Calculated properties

At the r²SCAN level, the (10-10) surface of Ta2NiAl3 [P63/mmc] (8.8 Å film) shows a surface energy γ of 2.37 J/m2.
At the PBEsol level, a (11-20) slab of Rh3Cu [P-6m2] (4.0-Å-thick slab) shows a surface energy γ of 2.57 J/m2.
At the EAM (force field) level, the (001) surface of Fe6Pt5Ni [Immm] (16.9 Å film) shows a surface energy γ of 2.71 J/m2.
At the BLYP level, a (100) slab of LaInOSe2 [P4/nmm] (8.2-Å-thick slab) (remark: doubtful: it includes the strain energy of another functional's geometry) shows a surface energy γ of 0.28 J/m2.
At the PBEsol level, the (10-10) surface of VRu3 [P63/mmc] (14.0 Å film) shows a surface energy γ of 2.75 J/m2.
According to SCAN, a (100) slab of B5P2AsSb2 [C2] (15.3-Å-thick slab) (remark: doubtful: it includes the strain energy of another functional's geometry) has a surface energy γ of 1.95 J/m2.
At the WC level, a (101) slab of Ca3Y [P4/nmm] (11.1-Å-thick slab) (remark: doubtful: it includes the strain energy of another functional's geometry) shows a surface energy γ of 0.80 J/m2.
At the r²SCAN level, a (11-20) slab of CsClF6 [R-3m] (5.7-Å-thick slab) shows a surface energy γ of 0.11 J/m2.
According to r²SCAN, the (010) surface of Pd5Au2Zn2 [C2/m] (6.0 Å film) has a surface energy γ of 1.49 J/m2.
At the r²SCAN level, a (100) slab of Na3VBr6 [C2] (13.4-Å-thick slab) shows a surface energy γ of 0.23 J/m2.
According to PET-OMAD-S (machine-learned potential), the (110) surface of Sc4HfRu [P4/mmm] (9.0 Å film) has a surface energy γ of 1.32 J/m2.
At the PBEsol level, a (101) slab of W3RuIr2 [P4/mmm] (8.0-Å-thick slab) shows a surface energy γ of 3.54 J/m2.
At the r²SCAN level, a (010) slab of Hf2TaNbO8 [Cmm2] (10.2-Å-thick slab) (remark: doubtful: a label or description may not fit the structure that was computed) shows a surface energy γ of 1.01 J/m2.
According to r²SCAN, the (10-10) surface of Mg3Y3CuGe2 [P-62m] (6.2 Å film) has a surface energy γ of 1.33 J/m2.
According to HSEsol, a (10-10) slab of GdAgSi [P-62m] (12.1-Å-thick slab) (remark: doubtful: it includes the strain energy of another functional's geometry) has a surface energy γ of 1.62 J/m2.
At the SevenNet-0 (machine-learned potential) level, a (010) slab of MgZn6Ga2 [Immm] (14.9-Å-thick slab) shows a surface energy γ of 0.77 J/m2.
According to r²SCAN, a (010) slab of ScNbO4 [C2/c] (10.5-Å-thick slab) (remark: doubtful: the cells may differ in a second way, such as a distortion that only some of them made, so their differences needn't come from the stated change) has a surface energy γ of 1.08 J/m2.
At the PBEsol level, the (0001) surface of Ni3Fe [P63/mmc] (4.0 Å film) shows a surface energy γ of 2.35 J/m2.
At the PBEsol level, the (010) surface of Ca2MgPAs [Cmc21] (7.9 Å film) shows a surface energy γ of 0.92 J/m2.
At the PET-OMAD-S (machine-learned potential) level, a (100) slab of AuSn [Pnma] (8.7-Å-thick slab) shows a surface energy γ of 0.72 J/m2.
According to PET-OMat-S (machine-learned potential), the (010) surface of ZrSb [Cmcm] (5.2 Å film) has a surface energy γ of 0.78 J/m2.
At the HSE06 level, a (100) slab of K2NaSbO4 [I-4] (6.1-Å-thick slab) (remark: doubtful: it includes the strain energy of another functional's geometry) shows a surface energy γ of 0.29 J/m2.
According to HSE06, a (001) slab of NaCdAs [Pnma] (8.0-Å-thick slab) (remark: doubtful: it includes the strain energy of another functional's geometry) has a surface energy γ of 0.46 J/m2.
According to PBEsol, the (100) surface of TiPtSi2 [Pmn21] (10.0 Å film) (remark: doubtful: the reference from which the result counts may be unsound) has a surface energy γ of 1.27 J/m2.